Computed values

We ran r²SCAN+U on Zn15Ni13Co2O30(OH)2 (Cm) and found that its heat of formation is -1.37 eV per atom.

We ran HSE06 on Zn₈(NH₂)₃(OH)₂F₁₁ (Pm, monoclinic) and found that its heat of formation is -1.61 eV per atom.

We ran r²SCAN on K₄H(OH)₃ (R3m, rhombohedral) and found that its heat of formation is -1.20 eV per atom.

When Ni (Pm-3n) is calculated with r²SCAN, the heat of formation is 0.17 eV per atom.